Simulation summary

HSE06 on r2SCAN geometries predicts that a Ga atom (bonded to 5 O; 3.83 Å from the defect) at an O vacancy (charge +2; the missing O was bonded to 1 Ga and 2 Zn; nearest metals Zn at 1.9 Å, Zn at 2.0 Å, Ga at 2.2 Å, Zn at 3.3 Å and Ga at 3.5 Å) in low-density amorphous structure of InGaZnO4 at 5.24 grams per cubic centimetre (remark: such values missed their lab check; a learned potential made the glass) has a quadrupole coupling C_Q of ⁷¹Ga of 17.0 MHz.